First-principles data

r2SCAN meta-GGA run on Sc3Au4Zn2(116) surface (I4/mmm) finished: γ_surf = 1.4 J/m2
r2SCAN meta-GGA run on BaSb2O6 (P-31m), (11-22) surface finished: γ_surf = 0.9 J/m2
r2SCAN meta-GGA run on MnFeGe2(021) surface (P2_1) finished: γ_surf = 1.0 J/m2
r2SCAN meta-GGA run on FeB-type ThSi(010) surface finished: γ_surf = 1.2 J/m2
r2SCAN meta-GGA run on Ti4Zn2O(110) surface (Fd-3m) finished: γ_surf = 2.0 J/m2
r2SCAN meta-GGA run on MnCoB3(111) surface (Cmcm) finished: γ_surf = 1.8 J/m2
r2SCAN meta-GGA run on α-Fe2O3(01-12) surface (R-3c) finished: γ_surf = 1.2 J/m2; vs experiment: Fe2O3 (haematite, R-3c): mean surface energy = 1.357 J/m² (surface free energy in vacuo)
r2SCAN meta-GGA run on SrZnSn2(10-1) surface (P2_1/m) finished: γ_surf = 0.6 J/m2
r2SCAN meta-GGA run on Ti4AlC3(10-10) surface (P6_3/mmc) finished: γ_surf = 2.1 J/m2
r2SCAN meta-GGA run on spinel MgCo2O4(311) surface, treated as non-magnetic (remark: may be polar) finished: γ_surf = 2.3 J/m2
r2SCAN meta-GGA run on TaB (Cmcm), (010) surface finished: γ_surf = 3.4 J/m2
r2SCAN+D4 run on C3N3Cl3(20-1) surface (C2/c) finished: γ_surf = 0.1 J/m2